Simulation summary

r²SCAN predicts that orthorhombic GaScLa in Pnma has a density of states at the Fermi energy of 0.14 per eV per atom.

r2SCAN+rVV10 gives tetragonal BiFeYLa₂ in P4/mmm a density of states at the Fermi energy of 0.68 per eV per atom.

r2SCAN+rVV10 gives trigonal NpU₂Cs₃Se₉ in P-3m1 a density of states at the Fermi energy of 0.33 per eV per atom.

r²SCAN predicts that rhombohedral ZnPd₂Y₄ in R-3m has a density of states at the Fermi energy of 0.61 per eV per atom.

r²SCAN predicts that Hf10FeSb5 in I422 has a density of states at the Fermi energy of 0.63 per eV per atom.

r²SCAN gives rhombohedral Mg₈LaCa₃ in R3m a density of states at the Fermi energy of 0.66 per eV per atom.

r²SCAN gives BaNiPdGe2 in I-4m2 a density of states at the Fermi energy of 0.55 per eV per atom.

r²SCAN gives orthorhombic RuBi₂AgO₈ in Cmmm a density of states at the Fermi energy of 0.15 per eV per atom.

r²SCAN predicts that orthorhombic BiAu₅ in Cmmm has a density of states at the Fermi energy of 0.33 per eV per atom.

r²SCAN gives monoclinic ordered Y₃GeTe₀.₅S₁.₅ in C2/m a density of states at the Fermi energy of 0.28 per eV per atom.

r²SCAN gives orthorhombic ScY₂B₆ in Pbam a density of states at the Fermi energy of 0.35 per eV per atom.

r²SCAN predicts that tetragonal Zn₃Pd₄Si in I4/mmm has a density of states at the Fermi energy of 0.37 per eV per atom.